At the HSE06-D3(BJ)//r2SCAN+rVV10 level, the etch step (*Si)2SiCl2 + Cl(g) → (*Si)SiCl3 + *Si• (Cl• breaking the Si-Si back bond; once the site has reacted with 1 Cl2) on Si(100)-(2×1), with one Cl on each dimer atom (1.18 nm² cell) (remark: not checked against measurements; includes the strain of a crowded layer; without the halogen atom's spin-orbit coupling) shows an adsorption energy before reaction (negative if bound) of -0.33 eV.